Computed values

r2SCAN meta-GGA gives monoclinic La2AuGa (space group P21/m, no. 11) a principal EFG component Vzz at the Ga site of 2.58 ×10²¹ V/m², a Ga-site field-gradient asymmetry parameter of 0.84, a magnitude of the Ga quadrupole coupling constant of 10.7 MHz and a position of the highest-frequency peak in the gallium NQR spectrum of 5.94 MHz.